First-principles data

| Crystal | Symmetry | measured | Method | Result |
|---|---|---|---|---|
| hexagonal BaO (barium oxide) | #194 | BaO (NaCl type, Fm-3m): smallest direct gap 3.98 eV (single crystal, 2 K, direct gap at X point) | hybrid DFT (HSE06) | calculated smallest valence-to-conduction band gap at the same k-point 3.510 eV |
| monoclinic Au1 Mg8 Rh3 | #12 | - | PET-MAD-S 1.6 (machine-learned potential) | K0 77 GPa |